SrIrRhO6 (P312), neutral H interstitial, 27-atom cell, from the pure elements / SevenNet-0 (machine-learned potential) / formation energy: -1.22 eV
Cd₄Mg₂TeSe₅ (#1) / r2SCAN0 (remark: doubtful: it includes the strain energy of another functional's geometry) / energy of mixing from MgCd2Te3 and MgCd2Se3 in the Cc structure: 12.5 meV/atom
Ba4PtAg2 (P-1), neutral Ag-on-Pt antisite, 35-atom cell / r2SCAN+D3(BJ) / density of states within about 0.4 eV of the Fermi level: 0.626 states/eV per atom
ZrYAs (#129), Bi atom occupying an As lattice site, 1 out of 8 / PBEsol / substitution energy: 1.48 eV
In₃Zr₃Sc (#176) / HSE06 (remark: doubtful: it includes the strain energy of another functional's geometry) / formation energy: -0.31 eV/atom
(100) InCuMg₂S₄ surface (#121), slab thickness = 8.4 Å / PBEsol / electron affinity: 3.90 eV
Hg8STe7 (Fmm2), neutral Hg interstitial, 32-atom cell / r2SCAN / computed widest gap near the Fermi level: 0.243 eV / computed gap between filled and empty levels: 0.243 eV
In₈PAs₃Sb₄ (#6), neutral In-site vacancy (site 5 of 8), 32-site supercell / HSE06 / computed gap between filled and empty levels: 0.000 eV
SnSi₃CGe₃ (#160) / MS1 / density of states within about 0.4 eV of the Fermi level: 0.032 states/eV per atom
(110) OsAcRb₂O₆ surface (#225), slab thickness = 6.1 Å / r2SCAN / computed band gap: 0.00 eV
NbRhCoGa (F-43m), (110) surface, 8.6 Å film / PET-OMat-S (machine-learned potential) / surface energy: 1.69 J/m2
Pt₂SnTiSe₈ (#8), 2D slab, 1L / rVV10 / electron affinity: 4.95 eV
Pt₉Ti₂Ge (#123), neutral Ti-site vacancy, supercell size: 24 atoms, reference: pure elements / PBEsol / formation energy: 3.70 eV
Ag6InAl (R-3), (11-20) surface, 7.6 Å film / HSE06 / computed band gap: 0.00 eV
(100) Al₃Ru₄Mo surface (#139), slab thickness = 10.6 Å / r2SCAN+SOC / work function: 4.88 eV
Ni₂YCaAs₂ (#164), Sb atom occupying an As lattice site, with 5.56% antimony / PBEsol / density of states within about 0.4 eV of the Fermi level: 0.566 states/eV per atom
LaCmCl₆ (#174) / BLYP+U / largest spin moment on one atom: 6.859 μB
(0001) SnPd₂Ti₂ surface (#166), slab thickness = 14.2 Å / r2SCAN+D3(BJ)-ATM / magnetic moment: 0.26 μB/atom
CaV2O4 (I41/amd), Ti substituting for V, 1 in 8 / r2SCAN / lattice constant a: 6.068 Å / lattice constant c: 9.126 Å / mean distance from the doped site to its 6 nearest neighbours: 1.993 Å / change in volume per atom: 0.420 %
AuPd₁₄Nb (#123), neutral Pd-site vacancy (site 1 of 5), 32-site supercell / HSE03 / density of states within about 0.4 eV of the Fermi level: 0.786 states/eV per atom
Mg₄CaSrO₆ (#12) / r2SCAN / formation energy: -2.96 eV/atom
ZrSe₂I₂, P atom occupying a Se lattice site (site 1 of 2) in a sheet, 1 out of 12 / r2SCAN / computed gap between filled and empty levels: 0.569 eV
(100) CuRh₂W surface (#139), slab thickness = 5.8 Å / PBEsol / density of states within about 0.2 eV of the Fermi level: 1.096 states/eV per atom
CuNi₂Sb, (110) surface slab, thickness of about 10 Å, with substitution of the outermost Cu by Ag / PBEsol / density of states within about 0.2 eV of the Fermi level: 0.623 states/eV per atom
(110) CoRuY₂ surface (#225), slab thickness = 14.1 Å / r2SCAN (remark: doubtful: the cells may be in different spin or electronic states, so their differences needn't come from the stated change) / work function: 3.58 eV
LaTaN2O (P21/m), (010) surface, 5.8 Å film / TM / ionization potential: 4.15 eV
NaK₂H₃Cl₆ (#12) / r2SCAN / formation energy: -1.37 eV/atom
(100) CrMoW surface (#129), slab thickness = 9.1 Å / HSE12s+SOC / computed band gap: 0.00 eV
(100) Ru₂LaGeSi surface (#107), slab thickness = 6.3 Å / r2SCAN / work function: 4.07 eV
(100) Cd₃Mg₂S₅ surface (#44), slab thickness = 8.1 Å / HSE06 / surface energy: 0.48 J/m2
SiP2, Ge substituting for P (site 2 of 4) in a sheet, 1 in 32 / LDA / electron affinity: 5.31 eV
(110) Al₄Ni₃Ru surface (#123), slab thickness = 8.3 Å / PBEsol / density of states within about 0.2 eV of the Fermi level: 0.546 states/eV per atom